Calculated properties

Compound & Symmetry & Method & Result \\
\hline
Sr2Y2AgAuSe2Te4 & Amm2 & HSE06 hybrid DFT & calculated smallest direct gap 1.775 eV \\
Ga4NP3 & P-4m2 & GW (G0W0 from r²SCAN) & calculated smallest direct gap 1.448 eV \\
NiAgIn4 & P4/mmm & rMS-RPBEl & N(E) within ~0.2 eV of EF 0.363 states/eV per atom \\
Rb2HgSiSe4 & I-42m & r2SCAN meta-GGA & E_form -0.9 eV atom⁻¹ \\